TiMoC₂ (101̄0) (R3̄m), 4.4 Å film by r²SCAN => work function 4.39 eV
Mg₂Zn₃Ga₄ (110) (Fmmm), 6.6 Å film by BEEF-vdW (remark: doubtful: the cells may differ in a second way, such as a distortion that only some of them made, so their differences needn't come from the stated change) => work function 4.26 eV
YScCu₂ (110) (P4/mmm), 7.0 Å film by LDA => work function 2.85 eV
AuZn2Ga (P4/mmm), (110) surface, 4.9 Å film by r²SCAN => work function 4.41 eV